DFT results

crystal  symmetry  system  functional  E_strain [meV per atom]  avg. in-plane stress (+ = tension) [GPa]
Mg1 O3 Zn2  #156  +0.75% (10-10) biaxial strain  PET-OMat-S (machine-learned potential)  0.780  1.362